At the HSE06+D3(BJ) level, HfRe₃S₆Te₂ (space group P3m1) shows an energy of formation of -0.55 eV/atom.

At the PBEsol level, Cd₃Mg₃S₄Se₂ (space group P3m1) shows an energy of formation of -0.97 eV/atom.